Computed values

| Formula | Symmetry | Case | Functional | Remark | Minimum Mn–O interatomic distance in charge state +3 [Å] | Minimum Mn–O interatomic distance in charge state +2 [Å] | Minimum Mn–O interatomic distance in charge state +1 [Å] |
|---|---|---|---|---|---|---|---|
| tetragonal barium titanate | P4mm, No. 99 | interstitial Mn (Mn_i) | DD-RSH-CAM | the perfect host is probably unstable at 0 K | 1.85 | 1.99 | 1.98 |